First-principles data

LAK ΔSCF on r2SCAN geometries run on gallium zinc oxide (amorphous, 1 Ga per 1 Zn), metal atom (of those within 4 Å) whose 1s level changes most at an O vacancy (charge +2) (remark: not checked against measurements; a learned potential made the glass; most sites include a lasting rearrangement of the glass) finished: site-to-site variation (1σ) in the Zn 2p core-level shift across the 27 sites where the atom in question is Zn = 0.46 eV